Simulation summary

## reaction Mo((CH3)3CN)* → Mo* + (CH3)3CN* on Mo(110) precovered with 10.7 O per nm², surface cell area 1.12 nm²
harmonic transition-state theory on RPBE//rev-vdW-DF2 results
remark: the layer has a lower arrangement that the search missed; the layer rearranges into a higher form than its reference, and a lower one may exist; no saddle, and the path may rise further
log10 of the reverse rate constant in s⁻¹ at 300 °C, per site at unit coverages: 3.3